[r2SCAN] BiAlO3 in No. 26: closest Al–O contact distance = 1.80 angstrom, closest Bi–O contact distance = 2.21 angstrom